Calculated properties

compound; space group; case; functional; remark; result; experiment
PbTaNbV2O11; R3m; +1% biaxial strain in the (0001) plane; HSE06; -; calculated smallest direct gap 3.853 eV; -
double perovskite La2ZnPtO6; -; -; vdW-DF-cx; -; calculated smallest direct gap 1.734 eV; -
tetragonal ZrPtO4; I4_1md; -; B3PW91; -; calculated smallest direct gap 3.030 eV; -
A-La2O3; -; under +5.4% shear between [11-20] and [1-100]; MN12-L; -; calculated smallest direct gap 4.042 eV; La2O3 (C-form, Ia-3): optical gap 5.6 eV (film, onset of strong absorption, UV absorption edge)
monoclinic As7PS12; Pm; in the unit cell of Sb7PS12; GW (G0W0@PBEsol); -; calculated smallest direct gap 1.315 eV; -
monoclinic AuBr3; P2_1/c; in the unit cell of AuCl3; HLE17; -; calculated smallest direct gap 0.446 eV; -
monoclinic ordered Cs0.5Na0.5IO3; Pm; -; DD-RSH-CAM; -; "calculated smallest direct gap 6.050 eV; median energy of the optical transitions 11.35 eV"; -
cubic Ag3PO4; P-43n; +1.5% biaxial strain parallel to (001); r2SCAN; -; calculated smallest direct gap 0.655 eV; -
trigonal ordered Ga0.875Al0.125S; P3m1; +1% biaxial strain parallel to (0001); TASK; -; calculated smallest direct gap 2.749 eV; -
rhombohedral ordered In0.25Ga0.75Sb0.75As0.25; R3m; uniaxial strain ε = -3% along [11-20]; r2SCAN; doubtful: the gap is so narrow that the bands may be crossed or inverted; calculated smallest direct gap 0.097 eV; -
rhombohedral Sc3Ga2Al2N7; R3m; uniaxial strain ε = -1.2% along [11-20]; r2SCAN0; -; calculated smallest direct gap 3.379 eV; -
orthorhombic CsRb2CdF5; Immm; -0.75% biaxial strain parallel to (100); r2SCAN; -; calculated smallest direct gap 5.237 eV; -